We ran DFT (LDA) on WTa3Se8 (space group P-6m2) and found that its density of states N(E) averaged over approximately EF ± 0.4 eV is 0.530 states/eV per atom.
We ran r2SCAN+D3(BJ) on Mo3VS2Se6 (space group Pm) and found that its density of states N(E) averaged over approximately EF ± 0.4 eV is 0.285 states/eV per atom.
We ran DFT-HSE06 on WCr2PtC (space group P4/mmm) (at the lattice parameters of WCr2PtN) and found that its density of states N(E) averaged over approximately EF ± 0.4 eV is 0.382 states/eV per atom and its largest atomic spin magnetic moment is 2.315 Bohr magnetons.
We ran r2SCAN+rVV10 on Fe3Pt12Cu (space group P4/mmm) (remark: not the ground state) and found that its density of states N(E) averaged over approximately EF ± 0.4 eV is 0.750 states/eV per atom, its spin polarisation in the vicinity of the Fermi level is -14.14 % and its largest atomic spin magnetic moment is 3.566 Bohr magnetons.
When Pt3Ni2CuAl6 (space group Cmmm) is calculated with LDA (VWN), the density of states N(E) averaged over approximately EF ± 0.4 eV is 0.348 states/eV per atom.
We ran DFT-HSE06 on Ti4CoCu8Al3 (space group P4/mmm) (+0.8% biaxial strain in the (001) plane) (remark: doubtful: the cells may be in different spin or electronic states, so their differences needn't come from the stated change) and found that its density of states N(E) averaged over approximately EF ± 0.4 eV is 0.382 states/eV per atom, its spin polarisation in the vicinity of the Fermi level is 9.70 % and its largest atomic spin magnetic moment is 2.096 Bohr magnetons.
We ran SOGGA on LaMnIrP2 (space group F222) and found that its density of states N(E) averaged over approximately EF ± 0.4 eV is 0.625 states/eV per atom.
We ran DFT-r2SCAN on HfTi2MoC2N2 (space group C2) (atomic ordering with Imm2 symmetry) and found that its density of states N(E) averaged over approximately EF ± 0.4 eV is 0.345 states/eV per atom.
We ran vdW-DF3-opt2 on Ti4Ag3Au5 (space group I4mm) (ordered, space group I4mm, 40% unlike pairs) and found that its density of states N(E) averaged over approximately EF ± 0.4 eV is 0.455 states/eV per atom.
We ran r2SCAN+SOC on Sn4SSe6Te (space group P3m1) and found that its density of states N(E) averaged over approximately EF ± 0.4 eV is 0.133 states/eV per atom.
We ran DFT-r2SCAN on VFe5S8 (space group Pm) (under biaxial strain of -1.6% in the (001) plane) and found that its density of states N(E) averaged over approximately EF ± 0.4 eV is 0.637 states/eV per atom, its energy relative to the unstrained structure is 4.474 meV atom⁻¹ and its mean in-plane stress σ∥ (positive = tensile) is -2.841 GPa.
We ran DFT-r2SCAN on Cu2TiO4 (space group Fd-3m) (at the lattice parameters of Fe2TiO4) and found that its density of states N(E) averaged over approximately EF ± 0.4 eV is 0.600 states/eV per atom, its spin polarisation in the vicinity of the Fermi level is -99.53 % and its largest atomic spin magnetic moment is 0.651 Bohr magnetons.
We ran LAK on MgTi2O4 (space group Fd-3m) (-3.6% biaxial strain in the (111) plane) and found that its density of states N(E) averaged over approximately EF ± 0.4 eV is 0.583 states/eV per atom.
When WNb3S7Te (space group Pm) is calculated with r2SCAN+rVV10, the density of states N(E) averaged over approximately EF ± 0.4 eV is 0.540 states/eV per atom.
When FeZrF6 (space group Fm-3m) is calculated with DFT-r2SCAN, the density of states N(E) averaged over approximately EF ± 0.4 eV is 0.504 states/eV per atom, the spin polarisation in the vicinity of the Fermi level is -100 % and the largest atomic spin magnetic moment is 3.774 Bohr magnetons.
We ran DFT-r2SCAN on SrAuIn (space group Pnma) (+2.25% biaxial strain in the (001) plane, other dimensions held) and found that its density of states N(E) averaged over approximately EF ± 0.4 eV is 0.488 states/eV per atom, its energy relative to the unstrained structure is 9.192 meV atom⁻¹ and its mean in-plane stress σ∥ (positive = tensile) is 2.334 GPa.
When Y6As5S (space group C2/m) (+3% biaxial strain in the (001) plane) is calculated with LAK, the density of states N(E) averaged over approximately EF ± 0.4 eV is 0.173 states/eV per atom.
We ran DFT-r2SCAN on Mg4NiRhPt2Sb4 (space group I222) and found that its density of states N(E) averaged over approximately EF ± 0.4 eV is 0.479 states/eV per atom.
When TaWSSe3 (space group P-3m1) (at 2 GPa) is calculated with rVV10, the density of states N(E) averaged over approximately EF ± 0.4 eV is 0.348 states/eV per atom.
When TaW2SiMo2 (space group I4/mmm) is calculated with DFT (LDA), the density of states N(E) averaged over approximately EF ± 0.4 eV is 0.688 states/eV per atom.
When IrRhZnAl (space group P42/mmc) is calculated with DFT-PBEsol (remark: doubtful), the density of states N(E) averaged over approximately EF ± 0.4 eV is 0.341 states/eV per atom.
When Ba3CaIr2O8 (space group P-3m1) is calculated with DFT-r2SCAN, the density of states N(E) averaged over approximately EF ± 0.4 eV is 0.223 states/eV per atom, the spin polarisation in the vicinity of the Fermi level is 22.60 % and the largest atomic spin magnetic moment is 0.498 Bohr magnetons.
When FeAlO4 (space group I41md) is calculated with OFR2, the density of states N(E) averaged over approximately EF ± 0.4 eV is 0.253 states/eV per atom and the largest atomic spin magnetic moment is 2.093 Bohr magnetons.
We ran DFT (LDA) on Fe7Co2Al3 (space group Immm) (ordered, space group Immm, 67% unlike pairs) and found that its density of states N(E) averaged over approximately EF ± 0.4 eV is 1.134 states/eV per atom, its spin polarisation in the vicinity of the Fermi level is -43.15 % and its largest atomic spin magnetic moment is 2.294 Bohr magnetons.
We ran DFT-PBEsol on ZrTi2SnS8 (space group C2/m) (+1.5% shear deformation between [010] and [001]) and found that its density of states N(E) averaged over approximately EF ± 0.4 eV is 0.214 states/eV per atom, its energy relative to the unstrained structure is 0.264 meV atom⁻¹ and its shear component of the stress tensor is 0.268 GPa.
We ran HISS on CrTa4NbGe6 (space group P2/m) and found that its density of states N(E) averaged over approximately EF ± 0.4 eV is 0.384 states/eV per atom, its spin polarisation in the vicinity of the Fermi level is 7.03 % and its largest atomic spin magnetic moment is 3.607 Bohr magnetons.
When VNiAs (space group Pnma) is calculated with PBEsol+SOC, the density of states N(E) averaged over approximately EF ± 0.4 eV is 0.895 states/eV per atom.
When Pt4S6SeTe (space group P3m1) is calculated with rev-vdW-DF2, the density of states N(E) averaged over approximately EF ± 0.4 eV is 0.251 states/eV per atom.
When Ir8Li3MgGe4 (space group I4/mmm) is calculated with r2SCAN+SOC, the density of states N(E) averaged over approximately EF ± 0.4 eV is 0.230 states/eV per atom.
We ran DFT-PBEsol on HgMn6Te7 (space group I-4m2) and found that its density of states N(E) averaged over approximately EF ± 0.4 eV is 0.613 states/eV per atom, its spin polarisation in the vicinity of the Fermi level is -63.16 % and its largest atomic spin magnetic moment is 4.252 Bohr magnetons.
When Ca2GdIn9 (space group I4/mmm) is calculated with DFT-PBEsol, the density of states N(E) averaged over approximately EF ± 0.4 eV is 0.588 states/eV per atom, the spin polarisation in the vicinity of the Fermi level is -18.47 % and the largest atomic spin magnetic moment is 6.803 Bohr magnetons.
We ran DFT-r2SCAN on RbLiAgF6 (space group P-31c) (remark: doubtful: the average over energy may be far from the value at the Fermi level itself, and can even change the other way) and found that its density of states N(E) averaged over approximately EF ± 0.4 eV is 0.605 states/eV per atom.